Calculated properties

Fe2SnGe (P4/mmm) | PET-OMat-S (machine-learned potential) | lowest optical phonon at the zone centre (negative if imaginary): 73.49 cm⁻¹
trigonal HgCd$_{3}$S$_{2}$Se$_{2}$ (P3m1) | r²SCAN | hole mass (harmonic mean over directions): 0.203 m_e